Simulation summary

MS0 run on SnVS2Se2 [P-3m1, no. 164] finished: average DOS within approximately ±0.4 eV of the Fermi level = 0.257 states/eV per atom, near-EF spin polarization = 76.23 %, highest spin magnetic moment among all atomic sites = 1.419 μ_B
DFT (PBEsol) run on IrLaSbO6 [P312, no. 149] finished: average DOS within approximately ±0.4 eV of the Fermi level = 0.477 states/eV per atom, near-EF spin polarization = -39.93 %, highest spin magnetic moment among all atomic sites = 0.509 μ_B
DFT (r2SCAN) run on Sn3AlAg12 [P4/mmm, no. 123], Au_{Ag} center (site 1 of 5), 8.33% Au doping (remark: doubtful) finished: average DOS within approximately ±0.4 eV of the Fermi level = 0.265 states/eV per atom
WC run on SrMg2InGe [I4mm], neutral Mg-on-In antisite, 25-atom cell finished: average DOS within approximately ±0.4 eV of the Fermi level = 0.273 states/eV per atom
WC run on Cu2Zr2P3 [P-1, no. 2], Sb_{P} center (next to 4 Cu and 3 Zr), 1 of 12 replaced finished: average DOS within approximately ±0.4 eV of the Fermi level = 0.377 states/eV per atom
DFT (PBEsol) run on orthorhombic PtSi [Pnma] finished: average DOS within approximately ±0.4 eV of the Fermi level = 0.239 states/eV per atom, polycrystalline shear modulus in the Voigt-Reuss-Hill approximation = 75.70 GPa, aggregate Young's modulus Y (VRH) = 201.2 GPa, Poisson's ratio (Voigt–Reuss–Hill average) = 0.329, aggregate compressional wave velocity VP = 4.882 km/s, transverse elastic wave velocity in the polycrystal = 2.467 km/s
hybrid DFT (HSE06) run on Sn5Ge7 [P2, no. 3], P_{Ge} center (site 4 of 4), 1 of 14 replaced finished: average DOS within approximately ±0.4 eV of the Fermi level = 0.146 states/eV per atom
optB86b-vdW run on MoZr2HfC4 [R3m, no. 160] finished: average DOS within approximately ±0.4 eV of the Fermi level = 0.266 states/eV per atom